Crystal  Space group  System  Method  Result
ordered Ga0.5Al0.5Te0.5Se0.5  #186  carriers: holes  PBEsol, with HSE06's band energies  hole mobility from full matrix elements, along the best axis 140 cm²/(V s); hole mobility in the basal plane 140 cm²/(V s); hole mobility along c, where the crystal is tetragonal, trigonal or hexagonal 43 cm²/(V s); weighted hole mobility, the mobility times the density-of-states mass to the power 3/2 130 cm²/(V s); momentum relaxation time of holes 25 fs; size of the Seebeck coefficient with 10¹⁸ holes per cm³, by that model 450 μV/K
NbMoGeSi3 (001) surface  #99  -  r2SCAN meta-GGA  surface energy 1.75 J/m2
AlCr(BO3)2  #148  temperature: 300, mass of: Al, mass: 58.9  Boltzmann equation in r²SCAN+U, with Al's mass set to 58.9  mean width of the phonons, as a share of their frequency, at 300 K by the Boltzmann equation in r2SCAN+U, with one element's mass changed 0.65 %; share of the lattice thermal conductivity that is tunnelling between modes at 300 K by the Boltzmann equation in r2SCAN+U, with one element's mass changed 0.94 %; share of the heat-carrying phonons' scattering that is by four-phonon collisions at 300 K by the Boltzmann equation in r2SCAN+U, with one element's mass changed 2.2 %; free path beyond which half of the heat is carried at 300 K by the Boltzmann equation in r2SCAN+U, with one element's mass changed 74.9 nm
CaCd2Sb2  P-3m1  temperature: 600, bands: hse06, carriers: holes, doping: 19  phonons at Γ and the response to a field (r²SCAN+rVV10)  static permittivity, as AMSET was given it 21.9; polar phonon's effective energy 22 meV